DFT-PBEsol run on PtGeS (P213), temperature: 300 finished: maximum directional κ_lat at T = 300 K from the phonon BTE with PBEsol force constants = 27.21 W m-1 K-1, phonon thermal conductivity κ_ph in the direction where it is lowest, from the Boltzmann equation with the PBEsol functional at 300 K = 27.21 W m-1 K-1, κ_L,max/κ_L,min at 300 K from the PBEsol phonon BTE = 1.00, PBEsol-BTE mean phonon thermal conductivity at 300 K neglecting phonon-isotope scattering = 28.22 W m-1 K-1, PBEsol-BTE average phonon linewidth normalized by frequency at 300 K = 0.3 %, Λ_50 (PBEsol phonon BTE, 300 K) = 169.8 nm
DFT-PBEsol run on cubic O3Y2 (Ia-3), temperature: 300 finished: maximum directional κ_lat at T = 300 K from the phonon BTE with PBEsol force constants = 12.58 W m-1 K-1, PBEsol-BTE mean phonon thermal conductivity at 300 K neglecting phonon-isotope scattering = 12.67 W m-1 K-1, PBEsol-BTE ratio of four-phonon to total scattering for heat-transporting modes at T = 300 K = 2 %, Λ_50 (PBEsol phonon BTE, 300 K) = 122.5 nm
DFT-PBEsol run on F2LuNa3O2 (R-3m), temperature: 300 finished: maximum directional κ_lat at T = 300 K from the phonon BTE with PBEsol force constants = 8.76 W m-1 K-1, phonon thermal conductivity κ_ph in the direction where it is lowest, from the Boltzmann equation with the PBEsol functional at 300 K = 1.99 W m-1 K-1, κ_L,max/κ_L,min at 300 K from the PBEsol phonon BTE = 4.41, PBEsol-BTE mean phonon thermal conductivity at 300 K neglecting phonon-isotope scattering = 6.50 W m-1 K-1, PBEsol-BTE average phonon linewidth normalized by frequency at 300 K = 3.0 %, Λ_50 (PBEsol phonon BTE, 300 K) = 12.4 nm
DFT-PBEsol run on AcO4Ta (Cmc2_1), temperature: 300 finished: maximum directional κ_lat at T = 300 K from the phonon BTE with PBEsol force constants = 4.41 W m-1 K-1, PBEsol lattice thermal conductivity along the least conductive direction at 300 K = 1.48 W m-1 K-1, anisotropy factor of κ_lat at T = 300 K (maximum/minimum, PBEsol functional) = 3.0, PBEsol-BTE mean phonon thermal conductivity at 300 K neglecting phonon-isotope scattering = 2.72 W m-1 K-1, PBEsol-BTE average phonon linewidth normalized by frequency at 300 K = 4.1 %, κ_C/(κ_P + κ_C) at T = 300 K (PBEsol phonon BTE) = 16 %
DFT-PBEsol run on BaO4Pt2 (Pnma), temperature: 300 finished: maximum directional κ_lat at T = 300 K from the phonon BTE with PBEsol force constants = 18.90 W m-1 K-1, PBEsol-BTE mean phonon thermal conductivity at 300 K neglecting phonon-isotope scattering = 10.02 W m-1 K-1, PBEsol-BTE ratio of four-phonon to total scattering for heat-transporting modes at T = 300 K = 4 %, Λ_50 (PBEsol phonon BTE, 300 K) = 24.9 nm
DFT-PBEsol run on F4N2SrTh2 (I4/mmm), temperature: 300 finished: maximum directional κ_lat at T = 300 K from the phonon BTE with PBEsol force constants = 7.91 W m-1 K-1, PBEsol lattice thermal conductivity along the least conductive direction at 300 K = 2.39 W m-1 K-1, anisotropy factor of κ_lat at T = 300 K (maximum/minimum, PBEsol functional) = 3.3, PBEsol-BTE mean phonon thermal conductivity at 300 K neglecting phonon-isotope scattering = 6.08 W m-1 K-1, PBEsol-BTE average phonon linewidth normalized by frequency at 300 K = 3.1 %, κ_C/(κ_P + κ_C) at T = 300 K (PBEsol phonon BTE) = 6 %
DFT-PBEsol run on β-O5PV (Pnma), temperature: 300 finished: maximum directional κ_lat at T = 300 K from the phonon BTE with PBEsol force constants = 8.57 W m-1 K-1, PBEsol-BTE mean phonon thermal conductivity at 300 K neglecting phonon-isotope scattering = 4.78 W m-1 K-1, PBEsol-BTE ratio of four-phonon to total scattering for heat-transporting modes at T = 300 K = 11 %, Λ_50 (PBEsol phonon BTE, 300 K) = 15.2 nm
DFT-PBEsol run on LuOPZn (P4/nmm), temperature: 300 finished: maximum directional κ_lat at T = 300 K from the phonon BTE with PBEsol force constants = 7.32 W m-1 K-1, PBEsol lattice thermal conductivity along the least conductive direction at 300 K = 2.50 W m-1 K-1, anisotropy factor of κ_lat at T = 300 K (maximum/minimum, PBEsol functional) = 2.9, PBEsol-BTE mean phonon thermal conductivity at 300 K neglecting phonon-isotope scattering = 5.76 W m-1 K-1, PBEsol-BTE average phonon linewidth normalized by frequency at 300 K = 2.2 %, Λ_50 (PBEsol phonon BTE, 300 K) = 14.8 nm
DFT-PBEsol run on N3VZn2 (Cmc2_1), temperature: 300 finished: maximum directional κ_lat at T = 300 K from the phonon BTE with PBEsol force constants = 27.24 W m-1 K-1, PBEsol lattice thermal conductivity along the least conductive direction at 300 K = 25.11 W m-1 K-1, anisotropy factor of κ_lat at T = 300 K (maximum/minimum, PBEsol functional) = 1.1, PBEsol-BTE mean phonon thermal conductivity at 300 K neglecting phonon-isotope scattering = 26.87 W m-1 K-1, PBEsol-BTE average phonon linewidth normalized by frequency at 300 K = 1.3 %, Λ_50 (PBEsol phonon BTE, 300 K) = 275.7 nm
DFT-PBEsol run on CsCuTeO3 (P21/m), temperature: 300 finished: maximum directional κ_lat at T = 300 K from the phonon BTE with PBEsol force constants = 0.73 W m-1 K-1, phonon thermal conductivity κ_ph in the direction where it is lowest, from the Boltzmann equation with the PBEsol functional at 300 K = 0.38 W m-1 K-1, κ_L,max/κ_L,min at 300 K from the PBEsol phonon BTE = 1.95, PBEsol-BTE mean phonon thermal conductivity at 300 K neglecting phonon-isotope scattering = 0.56 W m-1 K-1, PBEsol-BTE average phonon linewidth normalized by frequency at 300 K = 7.3 %, κ_C/(κ_P + κ_C) at T = 300 K (PBEsol phonon BTE) = 36 %
DFT-PBEsol run on Nb2S4Sr (Imm2), temperature: 300 finished: maximum directional κ_lat at T = 300 K from the phonon BTE with PBEsol force constants = 14.05 W m-1 K-1, PBEsol lattice thermal conductivity along the least conductive direction at 300 K = 5.64 W m-1 K-1, anisotropy factor of κ_lat at T = 300 K (maximum/minimum, PBEsol functional) = 2.5, PBEsol-BTE mean phonon thermal conductivity at 300 K neglecting phonon-isotope scattering = 10.09 W m-1 K-1, PBEsol-BTE average phonon linewidth normalized by frequency at 300 K = 0.7 %, Λ_50 (PBEsol phonon BTE, 300 K) = 45.6 nm
DFT-PBEsol run on HfTiO4 (Pca21), temperature: 300 finished: maximum directional κ_lat at T = 300 K from the phonon BTE with PBEsol force constants = 3.35 W m-1 K-1, PBEsol-BTE mean phonon thermal conductivity at 300 K neglecting phonon-isotope scattering = 2.98 W m-1 K-1, PBEsol-BTE ratio of four-phonon to total scattering for heat-transporting modes at T = 300 K = 5 %, Λ_50 (PBEsol phonon BTE, 300 K) = 20.0 nm
DFT-PBEsol run on S4SrTa2 (Imm2), temperature: 300 finished: maximum directional κ_lat at T = 300 K from the phonon BTE with PBEsol force constants = 17.80 W m-1 K-1, PBEsol lattice thermal conductivity along the least conductive direction at 300 K = 5.22 W m-1 K-1, anisotropy factor of κ_lat at T = 300 K (maximum/minimum, PBEsol functional) = 3.4, PBEsol-BTE mean phonon thermal conductivity at 300 K neglecting phonon-isotope scattering = 12.60 W m-1 K-1, PBEsol-BTE average phonon linewidth normalized by frequency at 300 K = 0.5 %, Λ_50 (PBEsol phonon BTE, 300 K) = 69.6 nm
DFT-PBEsol run on O2Pd (Pnnm), temperature: 300 finished: maximum directional κ_lat at T = 300 K from the phonon BTE with PBEsol force constants = 139.40 W m-1 K-1, PBEsol lattice thermal conductivity along the least conductive direction at 300 K = 72.04 W m-1 K-1, anisotropy factor of κ_lat at T = 300 K (maximum/minimum, PBEsol functional) = 1.9, PBEsol-BTE mean phonon thermal conductivity at 300 K neglecting phonon-isotope scattering = 108.83 W m-1 K-1, PBEsol-BTE average phonon linewidth normalized by frequency at 300 K = 0.3 %, κ_C/(κ_P + κ_C) at T = 300 K (PBEsol phonon BTE) = 0.0 %
DFT-PBEsol run on GaN4TaZn2 (I-4), temperature: 300, grain: 20 finished: maximum directional κ_lat at T = 300 K from the phonon BTE with PBEsol force constants = 43.41 W m-1 K-1, phonon thermal conductivity κ_ph in the direction where it is lowest, from the Boltzmann equation with the PBEsol functional at 300 K = 42.62 W m-1 K-1, κ_L,max/κ_L,min at 300 K from the PBEsol phonon BTE = 1.02, PBEsol-BTE mean phonon thermal conductivity at 300 K neglecting phonon-isotope scattering = 46.05 W m-1 K-1, PBEsol-BTE average phonon linewidth normalized by frequency at 300 K = 0.5 %, Λ_50 (PBEsol phonon BTE, 300 K) = 194.0 nm
DFT-PBEsol run on Au2O4Pd (Cmmm), temperature: 300 finished: maximum directional κ_lat at T = 300 K from the phonon BTE with PBEsol force constants = 96.95 W m-1 K-1, PBEsol lattice thermal conductivity along the least conductive direction at 300 K = 10.01 W m-1 K-1, anisotropy factor of κ_lat at T = 300 K (maximum/minimum, PBEsol functional) = 9.7, PBEsol-BTE mean phonon thermal conductivity at 300 K neglecting phonon-isotope scattering = 44.77 W m-1 K-1, PBEsol-BTE average phonon linewidth normalized by frequency at 300 K = 0.7 %, κ_C/(κ_P + κ_C) at T = 300 K (PBEsol phonon BTE) = 0.0 %